Computed values

When a neutral Si vacancy in Mg2Ir2Si (P4/mbm) (40-atom cell) is calculated with HSE06, the density of states within about 0.4 eV of the Fermi level is 0.236 states/eV per atom.
We ran PBEsol on the AuPd₄Ca₅(110) surface (P4/mmm) (9.9 Å thick layer) and found that its work function is 3.02 eV.
When a platinum-on-gold substitution in SnAuZr₄C₂ (P-6m2) (on 1 of 4 sublattice sites) is calculated with r2SCAN+SOC (remark: doubtful: it includes the strain energy of another functional's geometry), the substitution energy is -0.35 eV.
We ran LDA on a sheet of CoSbS3 (C2/m) (2 layers) and found that its calculated smallest direct gap is 0.149 eV.
We ran PBEsol on a neutral native silver interstitial in Cu₃AgSr₂P₄ (P-4m2) (30-atom supercell, referenced to the pure elements) (remark: doubtful: it relaxed to a cell whose proportions differ from the given one's by over 8%) and found that its formation energy is 2.17 eV.
When the (10-11) surface of YNi6Ge6 (P6/mmm) (7.7 Å film) is calculated with r²SCAN, the surface energy is 1.24 J/m2.
When a neutral Si vacancy (site 2 of 5) in Si5C (P-3m1) (36-atom cell) is calculated with LDA, the density of states within about 0.4 eV of the Fermi level is 0.172 states/eV per atom.
We ran r2SCAN+SOC on the PtTiSi₂(100) surface (Pmn2₁) (6.0 Å thick layer) and found that its work function is 4.58 eV.